DFT results

At the rVV10 level, 1T-TiSe2 (P-3m1) (+2.4% uniaxial strain along [1-100]) shows a density of states within about 0.2 eV of the Fermi level of 0.340 states/eV per atom, a mean Fermi velocity of 3.071 10⁵ m/s, an energy relative to the unstrained cell of 3.892 meV/atom and a uniaxial stress, positive in tension of 2.285 GPa.